{"compound": "La2PtCuN", "space_group": "P4/mmm, #123", "method": "optB86b-vdW", "calculated Eg [eV]": 0.00}
{"compound": "MgHf2Ti", "space_group": "P4/mmm", "method": "HSE06", "calculated Eg [eV]": 0.00}
{"compound": "Sb2Se2Te", "space_group": "R-3m, #166", "system": "-3% uniaxial strain along [0001], other dimensions held", "method": "mTASK", "calculated Eg [eV]": 0.46}
{"compound": "BeZnS2", "space_group": "I-42d, #122", "method": "DD-r2SCANH", "calculated Eg [eV]": 4.62}